In experiments on Fe2B (I4/mcm), the density is 7.3 g/cm³ (tetragonal). At the r2SCAN meta-GGA level, CuAl2-type Fe2B shows a ρ_calc of 7.42 g cm⁻³, a signed distance to the hull of all other phases (positive above) of -28 meV per atom, an E_coh per atom of 5.41 eV/atom and a density of states at the Fermi level of 0.51 per eV per atom.
At the r2SCAN meta-GGA level, Cd2Sn2SbP3 in C2 shows a ρ_calc of 5.09 g cm⁻³, a signed distance to the hull of all other phases (positive above) of 27 meV per atom and an E_coh per atom of 2.80 eV/atom.
According to r²SCAN+rVV10, CuCd2GaSe4 in I-4 has a ρ_calc of 5.66 g cm⁻³, a signed distance to the hull of all other phases (positive above) of 9 meV per atom and an E_coh per atom of 3.21 eV/atom.
At the r2SCAN meta-GGA level, HfTaN in P-3m1 shows a ρ_calc of 14.46 g cm⁻³, a signed distance to the hull of all other phases (positive above) of 120 meV per atom, an E_coh per atom of 7.53 eV/atom and a density of states at the Fermi level of 0.37 per eV per atom.
According to r2SCAN meta-GGA, Ba2MgO3 in Immm has a ρ_calc of 5.44 g cm⁻³, a signed distance to the hull of all other phases (positive above) of 189 meV per atom and an E_coh per atom of 5.02 eV/atom.
At the revTPSS level, Y4Ge3 in I-43d shows a ρ_calc of 5.61 g cm⁻³ and a density of states at the Fermi level of 0.09 per eV per atom.
As measured, Ag2ZnGeS4 (tetragonal) has a density of 4.6799 g/cm³ (calculated from X-ray lattice parameters). At the r²SCAN+rVV10 level, stannite-type Ag2ZnGeS4 shows a ρ_calc of 4.74 g cm⁻³, a signed distance to the hull of all other phases (positive above) of 30 meV per atom and an E_coh per atom of 3.49 eV/atom.
According to r2SCAN meta-GGA, Mg2Ge2As3P in C2 has a ρ_calc of 3.89 g cm⁻³, a signed distance to the hull of all other phases (positive above) of 12 meV per atom and an E_coh per atom of 3.26 eV/atom.
At the DFT (PBEsol) level, Sc32AuSb31 in Im-3m shows a ρ_calc of 6.20 g cm⁻³, a signed distance to the hull of all other phases (positive above) of 308 meV per atom and a density of states at the Fermi level of 1.28 per eV per atom.
At the r2SCAN meta-GGA level, Pb2TiO4 in Pnma shows a ρ_calc of 7.02 g cm⁻³, a signed distance to the hull of all other phases (positive above) of 104 meV per atom and an E_coh per atom of 5.17 eV/atom.
In experiments on Tl4PbTe3 (I4/mcm), the density is 9.07 g/cm³ (tetragonal, experimental density). At the r²SCAN+rVV10 level, Tl4PbTe3 in I4/mcm shows a ρ_calc of 9.00 g cm⁻³, a signed distance to the hull of all other phases (positive above) of -15 meV per atom and an E_coh per atom of 2.88 eV/atom.
At the r2SCAN meta-GGA level, YCo2B2 in I4/mmm shows a ρ_calc of 6.46 g cm⁻³, a signed distance to the hull of all other phases (positive above) of -48 meV per atom, an E_coh per atom of 5.70 eV/atom and a density of states at the Fermi level of 0.30 per eV per atom.
According to r²SCAN+rVV10, AgAlTeSe in I2_12_12_1 has a ρ_calc of 5.22 g cm⁻³, a signed distance to the hull of all other phases (positive above) of 27 meV per atom and an E_coh per atom of 3.57 eV/atom.
According to r2SCAN meta-GGA, Tb2Ir2In in C2/c has a ρ_calc of 12.51 g cm⁻³, a signed distance to the hull of all other phases (positive above) of -17 meV per atom and a density of states at the Fermi level of 0.73 per eV per atom.
According to r2SCAN meta-GGA, KZnPO4 in P2_1 has a ρ_calc of 3.30 g cm⁻³, a signed distance to the hull of all other phases (positive above) of -37 meV per atom and an E_coh per atom of 4.74 eV/atom.
In the lab, Mg(OH)2 (P-3m1) shows a density of 2360 kg/m³ (brucite, 288 K) and a cohesive energy of 2007 kJ/mol (standard enthalpy of atomisation). At the r²SCAN+rVV10 level, brucite Mg(OH)2 in P-3m1 shows a ρ_calc of 2.47 g cm⁻³, a signed distance to the hull of all other phases (positive above) of -21 meV per atom and an E_coh per atom of 4.35 eV/atom.
At the r2SCAN meta-GGA level, CaTaO2N in Pnma shows a ρ_calc of 7.29 g cm⁻³, a signed distance to the hull of all other phases (positive above) of 50 meV per atom and an E_coh per atom of 6.72 eV/atom.
According to r2SCAN meta-GGA, TiNbC2 in R-3m has a ρ_calc of 6.39 g cm⁻³, a signed distance to the hull of all other phases (positive above) of 7 meV per atom, an E_coh per atom of 7.42 eV/atom and a density of states at the Fermi level of 0.30 per eV per atom.
According to r2SCAN meta-GGA, ThNi2Zn3 in P6/mmm has a ρ_calc of 9.61 g cm⁻³, a signed distance to the hull of all other phases (positive above) of -16 meV per atom, an E_coh per atom of 3.67 eV/atom and a density of states at the Fermi level of 0.72 per eV per atom.
According to r²SCAN+rVV10, Zr3GeTe3 in R3m has a ρ_calc of 6.67 g cm⁻³, a signed distance to the hull of all other phases (positive above) of 120 meV per atom, an E_coh per atom of 5.15 eV/atom and a density of states at the Fermi level of 0.64 per eV per atom.
According to r2SCAN meta-GGA, Ga7Sn8WF40 in P-1 has a ρ_calc of 5.01 g cm⁻³, a signed distance to the hull of all other phases (positive above) of 29 meV per atom and an E_coh per atom of 4.22 eV/atom.
According to r²SCAN+rVV10, KAg2SbS4 in I-42m has a ρ_calc of 4.26 g cm⁻³, a signed distance to the hull of all other phases (positive above) of 8 meV per atom and an E_coh per atom of 3.27 eV/atom.
According to r2SCAN meta-GGA, Cu64Cl in Fm-3m (no spin) has a ρ_calc of 8.96 g cm⁻³, an E_coh per atom of 3.79 eV/atom and a density of states at the Fermi level of 0.271 per eV per atom.
At the r2SCAN meta-GGA level, PrScS3 in Pnma shows a ρ_calc of 4.15 g cm⁻³ and a signed distance to the hull of all other phases (positive above) of -16 meV per atom.
According to r2SCAN meta-GGA, Ag3P2O7 in Imma has a ρ_calc of 4.85 g cm⁻³, a signed distance to the hull of all other phases (positive above) of -12 meV per atom and an E_coh per atom of 4.44 eV/atom.
According to HSEsol, MoBe8Sn4Si3As16 in I-4 has a ρ_calc of 4.94 g cm⁻³ and a signed distance to the hull of all other phases (positive above) of 96 meV per atom.
According to r2SCAN meta-GGA, Hf4ZrN5 in R-3m has a ρ_calc of 12.42 g cm⁻³, an E_coh per atom of 7.40 eV/atom and a density of states at the Fermi level of 0.314 per eV per atom.
According to r2SCAN meta-GGA, MnFeAs in P-62m has a ρ_calc of 7.26 g cm⁻³, a signed distance to the hull of all other phases (positive above) of 91 meV per atom, an E_coh per atom of 3.79 eV/atom and a density of states at the Fermi level of 0.40 per eV per atom.
According to r2SCAN meta-GGA, ScZrP in Pnma has a ρ_calc of 5.07 g cm⁻³, a signed distance to the hull of all other phases (positive above) of 57 meV per atom, an E_coh per atom of 5.52 eV/atom and a density of states at the Fermi level of 0.63 per eV per atom.
At the r2SCAN meta-GGA level, CuGeAsTe in Pmn2_1 shows a ρ_calc of 5.78 g cm⁻³, a signed distance to the hull of all other phases (positive above) of 15 meV per atom, an E_coh per atom of 3.31 eV/atom and a density of states at the Fermi level of 0.14 per eV per atom.
According to r²SCAN+rVV10, BaB4S7 in Pmn2_1 has a ρ_calc of 3.40 g cm⁻³, a signed distance to the hull of all other phases (positive above) of -17 meV per atom and an E_coh per atom of 4.98 eV/atom.
According to r2SCAN meta-GGA, ZrMoN in P4/nmm has a ρ_calc of 8.27 g cm⁻³, a signed distance to the hull of all other phases (positive above) of 27 meV per atom, an E_coh per atom of 6.65 eV/atom and a density of states at the Fermi level of 0.39 per eV per atom.